Simulation summary

When GeHfO3 (R3m) is calculated with DFT-PBEsol, the m_e* is 0.62 m₀.
We ran DFT-PBEsol on trigonal NaCaYF6 (#143) and found that its m_e* is 0.57 m₀.
When Sc2In2YN5 (C2/m) is calculated with GAM, the m_e* is 0.49 m₀.
We ran optB86b-vdW+U on trigonal BeMn2O8 (#164) and found that its m_e* is 2.69 m₀.
When monoclinic RbKTl2BrCl3 (#6) is calculated with DFT (LDA), the m_e* is 0.42 m₀.
We ran MN15-L on MgCdZnO3 (P3m1) and found that its m_e* is 0.21 m₀.
We ran r2SCAN+rVV10 on orthorhombic Cu2MnTiS2Se2 (#42) (remark: not the ground state; doubtful) and found that its m_e* is 0.79 m₀.
We ran optB86b-vdW on monoclinic Mg2Ge2PSb3 (#5) and found that its m_e* is 0.06 m₀.
When tetragonal LiSr2NSe (#123) is calculated with DFT-HSE06, the m_e* is 0.27 m₀.
We ran DFT (LDA) on rhombohedral Pb3SnTe4 (#166) (remark: doubtful) and found that its m_e* is 0.12 m₀.
We ran DFT-r2SCAN on hexagonal AsTeF (#186) (remark: doubtful) and found that its m_e* is 0.28 m₀.
When rhombohedral calcium nitride bromide (Ca2NBr) (#160) is calculated with GLLB-SC, the m_e* is 0.33 m₀.
When tetragonal Ca2GeSiN4 (#82) is calculated with AK13, the m_e* is 2.18 m₀.
We ran DFT-HSE06 on trigonal Pb6SSe4Te (#156) (remark: doubtful) and found that its m_e* is 0.16 m₀.
When rhombohedral CdZn3S3Se (#160) is calculated with DFT-PBEsol, the m_e* is 0.14 m₀.
We ran vdW-DF3-opt2 on orthorhombic Li3SbSe2S2 (#42) (remark: doubtful) and found that its m_e* is 0.69 m₀.
When RbVN2 (Fd-3m) is calculated with vdW-DF3-opt2, the m_e* is 0.22 m₀.
We ran DFT (LDA) on cubic calcium indium oxide (CaIn2O4) (#227) and found that its m_e* is 0.30 m₀.
When orthorhombic Zr3GeO8 (#47) is calculated with BEEF-vdW, the m_e* is 0.35 m₀.
We ran optB86b-vdW on monoclinic trititanium tetranitride (Ti3N4) (#12) and found that its m_e* is 0.56 m₀.
When tetragonal MgB2C2 (#140) is calculated with PBEsol+D3(BJ), the m_e* is 0.26 m₀.
When CsInBiH (P3m1) is calculated with DFT-r2SCAN (remark: doubtful: the gap is so narrow that the bands may be inverted), the m_e* is 0.03 m₀.
When SrPtO3 (Cmcm) is calculated with optB88-vdW, the m_e* is 1.25 m₀.
When tetragonal Zn2GeTe4 (#121) is calculated with DFT-r2SCAN, the m_e* is 0.47 m₀.